Calculated properties

cubic double perovskite Sr<sub>2</sub>GaSbO<sub>6</sub> (+2% biaxial strain in the (110) plane, other dimensions held) was studied in PBEsol, where its elastic strain energy equals 10.39 meV per atom and its average in-plane stress (σ<sub>xx</sub> + σ<sub>yy</sub>)/2 (tensile > 0) equals 7.006 GPa.